Calculated properties

NiSi2 (Fm-3m), platinum atoms randomly occupying nickel lattice sites, 12.1 per 100 lattice sites, or 36% of the Ni sites by GGA-PBEsol → r.m.s. atomic displacement √⟨u²⟩ relative to the lattice sites 0.11 Å, greatest principal strain in any simulation cell with respect to the perfect crystal of equal volume, uncertain by ≤2 points 0.5 %
TiSi (Pnma), random vacancies on the Si sublattice, 6.2 per 100 lattice sites, or 12% of the Si sites, begun with parallel moments by GGA-PBEsol (remark: relaxed without spin) → r.m.s. atomic displacement √⟨u²⟩ relative to the lattice sites 0.07 Å, greatest principal strain in any simulation cell with respect to the perfect crystal of equal volume, uncertain by ≤2 points 1.0 %